- interstitial Co in amorphous MgAl2O4, averaged over cells with only the lowest-energy site of each counted: DD-PBE0 on r2SCAN geometries (remark: not checked against measurements; a learned potential made the glass) transition level above valence band (+3/+2) 1.07 eV, transition level above valence band (+2/+1) 4.44 eV, transition level above valence band (+1/-1) 5.61 eV
- hexagonal GaN, nearest-neighbor V_N–Mn_Ga pair, charge +3, spin 2, about Cs symmetry, nucleus: Ga with 4 N at 1.92 to 1.99 Å, 3.13 Å from the atom with the most spin, mean of 2 alike: HSE06 net spin on the atom (in its Voronoi cell) 0.002 electrons, net s spin on the atom (in its PAW sphere) 0.002 electrons
- wurtzite BeO (P6_3mc), nearest-neighbor V_Be–F_O pair, minimum-energy configuration at every charge state: r²SCAN (remark: not checked against measurements) relaxation volume (charge -1, Fermi level at the valence band top) 3.3 Å³, relaxation volume (charge -1, Fermi level at the conduction band bottom) -4.6 Å³, slope of the formation energy with tensile biaxial strain in the (001) plane (charge -1, Fermi level at the valence band top) -137 meV/%, slope of the formation energy with tensile strain under uniaxial stress along [100] (charge -1, Fermi level at the valence band top, minimum over orientations) -56 meV/%, slope of the formation energy with tensile strain under uniaxial stress along [100] (charge -1, Fermi level at the valence band top, maximum over orientations) -49 meV/%
- amorphous Ga-Zn mixed oxide with a molar Ga-to-Zn ratio of 2:1, O atom (neighbours Ga at 1.83 Å (which has 4 O), Ga at 1.84 Å (4 O), Zn at 1.94 Å (4 O); 2.25 Å from the defect) at an O vacancy (charge 0; the missing O was bonded to 2 Ga and 1 Zn; nearest metals Ga at 1.4 Å, Ga at 1.7 Å, Zn at 2.3 Å, Ga at 3.1 Å and Ga at 3.1 Å): r2SCAN with a full core hole (remark: such values missed their lab check; a learned potential made the glass) shift of the onset of the O K-edge absorption (relative to the same atom without the defect) 0.38 eV, shift of the centroid of the O K-edge absorption (relative to the same atom without the defect) 0.09 eV
- amorphous In-Ga mixed oxide with a molar In-to-Ga ratio of 3:1, O atom (bonded to 4 In; 3.74 Å from the defect) at interstitial H (charge +1; as a hydroxyl; nearest metals In at 2.6 Å, In at 2.6 Å, In at 2.6 Å, In at 2.8 Å and In at 3.2 Å): r²SCAN (remark: such values missed their lab check; a learned potential made the glass; includes a lasting rearrangement of the glass) quadrupole coupling C_Q of ¹⁷O 1.06 MHz, field-gradient asymmetry η 0.47
- a single Al adatom on Au(111) under 1.5% of biaxial compression: RPBE (remark: not checked against measurements) hopping diffusion barrier in the easiest direction 0.070 eV, barrier for exchange with a surface atom 0.094 eV
- HfZrO4 (P21), Ta on Zr's site, an ordered alloy, in the growth that favours it most, with chemical potentials relative to the elements of -0.09 eV for Ta and -2.66 eV for Zr: r2SCAN with HSE06 band edges (remark: not checked against measurements) formation energy with Fermi level at valence band top (charge -2) 10.92 eV, formation energy with Fermi level at valence band top (charge -3) 15.89 eV
- non-crystalline In–Ga–Zn oxide with [In]:[Ga]:[Zn] = 1:3:6, O atom (bonded to 1 In and 2 Ga; 3.27 Å from the defect) at an O vacancy (charge 0; the missing O was bonded to 1 Ga and 3 Zn; nearest metals Zn at 1.7 Å, Zn at 1.7 Å, Zn at 1.9 Å, Ga at 2.1 Å and Ga at 3.3 Å): HSE06 on r2SCAN geometries (remark: such values missed their lab check; a learned potential made the glass) quadrupole coupling C_Q of ¹⁷O 4.45 MHz
- tetragonal polymorph of ZrO2 (P42/nmc) with 3.12% of its cation sites taken by Si and 3.12% by Ce, fully relaxed, single Zr30SiCeO64 SQS: LDA (remark: not checked against measurements) theoretical band gap (counting any defect levels) 2.48 eV
- monoclinic HfO2 (P2_1/c), nearest-neighbor S_O–S_O pair, charge +2, on the O site with 3 Hf at 2.04 to 2.14 Å, atom: S with 1 S at 2.07 Å, 4 Hf at 2.42 to 3.21 Å and 2 O at 2.63 to 2.67 Å, part of the defect: r²SCAN Bader charge of S (ground state) -0.54 e
- transition state of the gas-phase ligand exchange Ru(acac)2(CO)2 + AlH3 → RuH(acac)(CO)2 + AlH2(acac), singlet path, step 1 of 2; acac: acetylacetonate: ωB97X-V magnitude of the imaginary frequency 274 cm-1, total Hirshfeld charge on the first reactant's atoms 0.28 e
- reaction Rh(acac)(cod)* → Rh(acac)* + cod* on Rh(111) precovered with 5.1 O per nm², 1.57 nm² cell, acac: acetylacetonate, cod: 1,5-cyclooctadiene: harmonic transition-state theory on r2SCAN+rVV10//rev-vdW-DF2 (remark: the same calculation in rev-vdW-DF2 missed its lab check on clean surfaces' barriers; the barrier may be far too high, as the path may not begin at the reactant's lowest pose; only an estimate, as no saddle converged; the slab's lower magnetic state isn't used; may be too fast, as any rise to the separated fragments isn't counted) log10 of the forward rate constant in s⁻¹ (200 °C) -8.2, log10 of the forward rate constant in s⁻¹ (300 °C) -4.3, log10 of the forward rate constant in s⁻¹ (400 °C) -1.5